C2H5Cl in P21/c, #14, P = 1 GPa
functional: B3PW91
theoretical band-gap energy: 7.50 eV

PdCuSn6 in P-1
functional: PBEsol
lowest optical phonon frequency at Γ (imaginary shown as negative): 37.32 cm⁻¹